Simulation summary

AgInS4Zr(011) surface (space group Imma) | learned potential, on a structure that it relaxed and DFT didn't | adsorption energy of CO by a learned potential, on a structure that it relaxed and DFT didn't: -0.19 eV
AgInS8Sc4(110) surface (space group F-43m) | learned potential, on a structure that it relaxed and DFT didn't | adsorption energy of CO by a learned potential, on a structure that it relaxed and DFT didn't: -0.68 eV